Calculated properties

indium(I) bromide in Cmcm, -1.5% (010) biaxial strain | GGA-PBEsol | maximum first-shell bond length around bromine: 3.173 Å | perpendicular strain ε⊥ along the (010) normal: 1.312 %